| Compound | Case | Functional | Shortest centre–ligand Pt–C bond distance [Å] | Maximum centre-to-ligand Pt–C distance [Å] | C–Pt–C angle [deg] | C-Pt-C2Me2 angle [degrees] |
|---|---|---|---|---|---|---|
| gaseous Pt(C2Me2)(CO)2⁺ | doublet, cation of: (2-butyne)dicarbonylplatinum | ωB97X-D3(BJ) | 1.966 | 2.038 | 102 | 129 |